Crystal, System, Functional, Remark, Result
the gas-phase reaction TeCl(NMe2) → TeCl + NMe2, -, a collision-limit estimate on r2SCAN-D4//PBE0-D3(BJ), not checked against measurements; spin-orbit coupling is treated only roughly, log10 of an upper bound on the high-pressure rate constant in s⁻¹ (200 °C) -1.0; log10 of an upper bound on the high-pressure rate constant in s⁻¹ (300 °C) 2.4; log10 of an upper bound on the high-pressure rate constant in s⁻¹ (400 °C) 4.8
otherwise H-terminated Si(110), "band of the Si-H stretch of SiH bonded to Ge (one mode per cell) at the reacting site after the step SiH2Cl* → SiH* + HCl(g) (at two bonded surface atoms (Ge-SiH2Cl and Ge-H)), slab model with a cell area of 1.3 nm²", GGA-PBEsol, "not checked against measurements; the product may have lower forms; rough, from few k-points", "infrared intensity (per cell, summed over both in-plane directions) 250 km/mol"
"(Ba, H) co-doped anatase TiO2 (1 Ba_Ti + 2 H_i in 8 f.u.)", "lowest-energy configuration found, zero stress, space group Cm, ideal anatase axes with a ≤ b", PBEsol on r2SCAN+rVV10 geometries, not checked against measurements, mean Born effective charge of O along a -2.88 e; mean Born effective charge of O along b -2.89 e; mean Born effective charge of O along c -2.70 e; mean Born effective charge of H along a 0.47 e; mean Born effective charge of H along b 0.52 e; mean Born effective charge of H along c 0.37 e
isolated neutral Al–Sr atom pair, "pair energy minus the sum of the isolated-atom energies, lowest state found", scalar-relativistic PBE0, not checked against measurements, interaction energy (0.5 Å apart) 1027.7 eV; interaction energy (0.6 Å apart) 582.1 eV; interaction energy (0.7 Å apart) 349.1 eV; interaction energy (0.8 Å apart) 225.7 eV; interaction energy (0.9 Å apart) 154.1 eV; interaction energy (1 Å apart) 108.0 eV
zinc blende aluminum monophosphide, "vacant P lattice site, q = +1, without phonon-carrier scattering", HSE06 (partly with r2SCAN force constants) + T-matrix and Boltzmann transport, "the same calculation in r2SCAN missed its lab check on dopants that give free carriers; the defect's scattering is probably a little low; a lower structure may have been missed; this charge state may not be the stable one; rough, as an atom is too loosely held to be harmonic", threshold defect concentration (lowering the lattice thermal conductivity at 300 K by 10%) 1.9e+18 cm⁻³; threshold defect concentration (lowering the lattice thermal conductivity at 300 K by 50%) 3.6e+19 cm⁻³
freestanding rutile-type SnO2 (P42/mnm) nanosheet with (101) faces and a thickness of 6 cation layers, "exchange of one O for 2 F on both faces, 1 per face per 27 Å² cell", one-shot HSE06 on r2SCAN+rVV10 orbitals and geometries, not checked against measurements; a one-shot gap may be too wide; the k-mesh can miss a band edge, electron affinity (mean of both faces) 7.00 eV; calculated band gap (counting any surface states) 2.99 eV
Si–O bond-breaking reaction of SiH2(SiH3)-OH (a cluster representing silicon) with HF in water, "microsolvated by 3 extra waters, 1 mol/L etchant, associative route", DLPNO-CCSD(T)/CBS//B3LYP-D4 plus ωB97M-V/SMD solvation, this method missed its lab check; the change with temperature is unreliable, "log10 of the Eyring rate per bond in s⁻¹ (80 °C, 1 mol/L of etchant) 0.9"
the gas-phase dissociation FeOF → FeF + O, -, B2GP-PLYP-D3(BJ)//ωB97X-D3(BJ), not checked against measurements; a ground state's spin is unsure, bond dissociation energy at 0 K 4.42 eV
reaction SiF3I* → SiF2I* + F* on Ru/Si-terminated CsCl-type RuSi(110), -, harmonic transition-state theory on RPBE//rev-vdW-DF2, "only an estimate, as no saddle converged", "log10 of the backward rate constant in s⁻¹ (300 °C, per site at unit coverages) -6.5; log10 of the reaction probability per collision from the gas (300 °C) -19.7"
CHNH2(ads) → CHNH(ads) + H(ads) on Al-terminated Al3Ta(110), -, optB88-vdW//rev-vdW-DF2, not checked against measurements, reaction energy (each species adsorbed separately) 0.11 eV
"c-CeO2(100) (fluorite, Fm-3m, free-standing slab, 6 cation layers)", "NH3 adsorbed on both faces, 1 per 29 Å² on each", HSE06 on r2SCAN+rVV10 geometries, not checked against measurements; sensitive to the arrangement of H; the k-mesh can miss a band edge, "electron affinity (from the bulk band edge, mean of both faces) 3.63 eV"
"(In, H) co-doped rutile TiO2 (2 Ti-site In and 2 interstitial H in 8 f.u.)", "lowest arrangement found, stress-free, space group Ima2, the ideal rutile cell's axes a ≤ b", DFT-LDA, not checked against measurements, lattice constant a 4.672 Å; lattice constant b 4.672 Å; lattice constant c 3.025 Å; volume per formula unit 32.98 Å³; largest deviation of a cell angle from 90° 2.8 degrees
β-trisilicon tetranitride, "nitrogen-site carbon (CN), charge 0, spin 1/2, on the N site with 3 Si at a mean 1.73 Å, about C3h symmetry, nucleus: Si with 3 N at 1.73 to 1.74 Å and 1 C at 1.81 Å, 1.81 Å from the atom with the most spin, mean of 3 alike", PBEsol on HSE06 geometries, -, net spin on the atom (in its Voronoi cell) 0.020 electrons
"4H-SiC:In (P63mc, [In] = 3.0×10²¹ cm⁻³, 6.25% of C sites)", "periodic supercell, dopant charge state q = 0, h site next to 4 Si, undoped r2SCAN cell parameters, site point group 3m, SOC not included", HSE06 on r2SCAN geometries, "not checked against measurements; another form is close in energy, and other methods may prefer it", calculated mean energy of the lowest minority-spin impurity band in the gap (above the valence band edge) 0.58 eV; calculated bottom of the lowest minority-spin impurity band in the gap (above the valence band edge) 0.14 eV; calculated top of the lowest minority-spin impurity band in the gap (above the valence band edge) 0.82 eV; filling of the lowest minority-spin impurity band in the gap 100 %; share on In of the lowest minority-spin impurity band in the gap 19 %; share on In's neighbors of the lowest minority-spin impurity band in the gap 30 %
amorphous InGaZnO_x (In/Ga/Zn molar ratio 4/2/3), "O atom (bonded to 3 In at 2.03 to 2.18 Å), quenched, defect-free, sample ID 6", r²SCAN, such values missed their lab check; a learned potential made the glass, quadrupole coupling C_Q of ¹⁷O 5.12 MHz; field-gradient asymmetry η 0.38
gaseous SiF3(dmae), dmae: 2-dimethylaminoethoxo, PBE0-D3(BJ), -, dipole moment 6.62 D; HOMO energy -8.40 eV; calculated HOMO-LUMO gap 7.94 eV; zero-point energy 412.7 kJ/mol; standard entropy at 298 K 421 J/(mol K); harmonic wavenumber of the strongest infrared band 864 cm-1